| crystal | space group | method | result |
|---|---|---|---|
| Ga₂IrMg₆ | P-62m | DFT-r2SCAN | main component Vzz of the EFG tensor at Ir -1.48 ×10²¹ V/m²; EFG asymmetry (Ir) 0.00; magnitude of the Ir quadrupole coupling constant 29.1 MHz; highest pure quadrupole resonance frequency of iridium 14.6 MHz |
| AuCa₃Sb | P2₁/m | r2SCAN+rVV10 | main component Vzz of the EFG tensor at Au -16.8 ×10²¹ V/m²; EFG asymmetry (Au) 0.75; magnitude of the Au quadrupole coupling constant 223 MHz; highest pure quadrupole resonance frequency of gold 121 MHz |